With GGA-PBEsol, we obtain for the SrNiCuSi (11-20) surface in R3m, No. 160 (8.1 Å film) a density of electronic states g(E) within roughly 0.2 eV on either side of the Fermi level of 0.619 states/eV per atom.
With MS-B86bl, we obtain for a neutral vacancy on the B sublattice in Cr<sub>5</sub>B<sub>2</sub>Ge in I4/mcm, No. 140 (32-atom cell) a density of electronic states g(E) within roughly 0.4 eV on either side of the Fermi level of 0.936 states/eV per atom.
Calculations on the Ti<sub>5</sub>AlSn<sub>2</sub> (101) surface in I4/mcm, No. 140 (11.5 Å film) with MGGAC yield a vacuum work function of 3.96 eV.
Calculations on a neutral Ti-on-W antisite defect (site 2 of 2) in W<sub>2</sub>TiSi<sub>2</sub>C<sub>5</sub> in R3m, No. 160 (40-atom cell, from the pure elements) with r2SCAN+D3(BJ)-ATM yield a formation energy of -1.83 eV.
Calculations on a neutral vacancy on the Cu sublattice in Heusler HfCu<sub>2</sub>Al (32-atom cell, from the pure elements) with HSE (remark: doubtful: it includes the strain energy of another functional's geometry) yield a formation energy of 0.53 eV.
With WC, we obtain for the GaAl<sub>4</sub>PSb<sub>4</sub> (100) surface in Imm2, No. 44 (4.3 Å film) an ionization potential of 5.17 eV.
With rMS-RPBEl, we obtain for YScSi in I4/mmm, No. 139 a calculated band-gap energy of 0.00 eV.
With r2SCAN+D4, we obtain for neutral interstitial Ga in In<sub>6</sub>GaBi in P4/mmm, No. 123 (32-atom cell) a density of electronic states g(E) within roughly 0.4 eV on either side of the Fermi level of 0.426 states/eV per atom.
Calculations on a (110) film of PtPdCu2 (about 8 Å thick, with Au for the outermost Cu) with HSE yield a vacuum work function of 5.43 eV.
Calculations on La3MnInS7 in P63 with LDA (remark: not the ground state) yield a largest on-site spin moment of 4.557 μB.
Calculations on Ge substituting for Ga in AgGa2AsSe2 in I-4m2 (1 in 10) with SOGGA (remark: doubtful: it includes the strain energy of another functional's geometry) yield a substitution energy E<sub>sub</sub> of 1.28 eV.
With PBE0, we obtain for In at the Ge position (6-fold site) in SrGe<sub>2</sub>O<sub>5</sub> in C2/c, No. 15 (1 in 8) (remark: doubtful: the run may have ended in a false, metastable or unconverged electronic or spin state) a calculated maximum bandgap in the neighbourhood of the Fermi energy of 3.364 eV, a calculated E<sub>LUMO</sub> − E<sub>HOMO</sub> of 0.000 eV and a largest on-site spin moment of 0.302 μB.
With r2SCAN-L, we obtain for a neutral vacancy on the Cu sublattice in CuTiZrS<sub>4</sub> in Imma, No. 74 (28-atom cell) a density of electronic states g(E) within roughly 0.4 eV on either side of the Fermi level of 0.473 states/eV per atom.
Calculations on TaNbV<sub>2</sub>Ni<sub>12</sub> in Fmm2, No. 42 with r²SCAN yield a formation energy of -0.25 eV atom⁻¹.
Calculations on a neutral vacancy on the Hg sublattice (next to 4 Te) in Cd<sub>3</sub>Hg<sub>3</sub>SeTe<sub>5</sub> in P1, No. 1 (24-atom cell) with r²SCAN yield a calculated maximum bandgap in the neighbourhood of the Fermi energy of 0.308 eV and a calculated E<sub>LUMO</sub> − E<sub>HOMO</sub> of 0.000 eV.
Calculations on the Hf<sub>2</sub>AsP (10-10) surface in R-3m, No. 166 (5.3 Å film) with GGA-PBEsol yield a vacuum work function of 4.13 eV.
With GGA-PBEsol, we obtain for a neutral vacancy on the Ti sublattice in TiAgCu<sub>4</sub> in F-43m, No. 216 (24-atom cell) a density of electronic states g(E) within roughly 0.4 eV on either side of the Fermi level of 0.608 states/eV per atom.
With GGA-PBEsol, we obtain for Ag at the Au position in Y<sub>2</sub>AuZn in P4/mmm, No. 123 (1 in 8) a density of electronic states g(E) within roughly 0.4 eV on either side of the Fermi level of 0.746 states/eV per atom.
With optPBE-vdW, we obtain for a neutral vacancy on the La sublattice (next to 5 Ge and 2 Pd) in La<sub>3</sub>PdGe<sub>3</sub> in Imm2, No. 44 (35-atom cell, from the pure elements) (remark: doubtful: it includes the strain energy of another functional's geometry) a formation energy of 2.96 eV.
Calculations on GeSi<sub>5</sub> in Cc, No. 9 with HSE yield a calculated maximum bandgap in the neighbourhood of the Fermi energy of 1.145 eV and a calculated E<sub>LUMO</sub> − E<sub>HOMO</sub> of 1.145 eV.
With HISS, we obtain for the (001) surface of K2NaNbSe4 in I-42m (10.9 Å film) (remark: doubtful: it includes the strain energy of another functional's geometry) a surface energy σ of 0.26 J m-2.
Calculations on the TiW<sub>3</sub> (0001) surface in R-3m, No. 166 (4.6 Å film) with r²SCAN yield a surface energy σ of 3.48 J m-2.
With GGA-PBEsol, we obtain for the (010) surface of LiMgCl2Br in P21/m (5.6 Å film) an electron affinity χ of 2.56 eV.
With HSE12s, we obtain for TaNb<sub>2</sub>Mn<sub>3</sub> in P4/mmm, No. 123 a density of electronic states g(E) within roughly 0.4 eV on either side of the Fermi level of 0.257 states/eV per atom.